Computed values

According to HSE12, SrAu2Al3 in P6/mmm has a near-Fermi-level density of states (DOS, window half-width ≈ 0.4 eV) of 0.260 states/eV per atom and a highest Γ-point phonon frequency of the simulation cell of 361.1 1/cm.